Simulation summary

MoO2Cl2 adsorbed on a full inhibitor layer of 1,2,4-triazole (bound by triazole → C2H2N3* + ½ H2; 5.6 per nm²), less one molecule per cell, on pristine (100) surface of TiN (1.78 nm² supercell) was studied in r2SCAN+rVV10, where its shortest adsorbate–surface Cl–Ti distance (Cl of the adsorbate, Ti of the surface) equals 2.45 angstrom, its shortest distance from the molecule's Mo to an inhibitor's N equals 2.17 angstrom, its shortest adsorbate–surface O–Ti distance (O of the adsorbate, Ti of the surface) equals 1.87 angstrom, its precursor Mo height above the top non-hydrogen atom of the undisturbed layer equals -0.4 angstrom and its net Bader charge of the adsorbed molecule equals -0.68 e.